Computed values

At the rev-vdW-DF2 level, Tl2ClI [Amm2] shows a calculated direct band gap of 1.586 eV.
At the DFT-PBEsol level, SnSi7C8 [P3m1] shows a calculated direct band gap of 2.482 eV.
According to HSE03, LiF [Fm-3m] has a calculated direct band gap of 11.95 eV. Experimentally, it has a band gap of 13.6 eV (direct, at zone centre).
According to B3PW91, zinc-blende InAs has a calculated direct band gap of 0.302 eV. In experiments on it, the band gap is 0.35 eV (zincblende, 300 K).
According to HSE06@PBE, CuPt-ordered Ga2PAs [R3m] has a calculated direct band gap of 1.810 eV. Experimentally, GaP0.5As0.5 (alloy, F-43m) has a smallest direct gap of 2.04 eV (polycrystal, 1e+17 carriers per cm³, 300 K, electroreflectance).
At the HSE06@PBE level, Zr3HfO8 [Pmm2] ([001] axis strained uniaxially by +1%) shows a calculated direct band gap of 6.288 eV.
According to DFT-PBE, Sn3GeTe4 [R3m] (-1.2% biaxial strain in the (10-10) plane) (remark: doubtful: the gap is so narrow that the bands may be crossed or inverted) has a calculated direct band gap of 0.059 eV.
At the HSE06@PBE level, a sheet of Mo3S5Te (under an in-plane biaxial strain of +1%) shows a calculated direct band gap of 2.083 eV.